DFT results

Compound; System; Functional; Remark; Result
N on O's site near the interface of amorphous HfO2 on amorphous InGa3Zn2O8; 2.3 Å into the amorphous InGa3Zn2O8 from interface 1; HISS; "one site in one model; the glass itself may hold the carrier; includes a wider rearrangement of the stack; its depth differs with its charge; the same calculation in HSE06 missed its lab check"; thermodynamic transition level ε(+4/+1) relative to the valence band maximum of amorphous InGa3Zn2O8 2.85 eV
Al-site La near the a-Al2O3/a-InGa3Zn2O8 interface; 0.4 Å from interface 1 in a-InGa3Zn2O8, coordinated by 5 O; r²SCAN; "one site in one model; one charge is only metastable; the glass itself may hold the carrier; not converged with the cell's size"; thermodynamic transition level ε(+1/0) relative to the valence band maximum of amorphous InGa3Zn2O8 -0.02 eV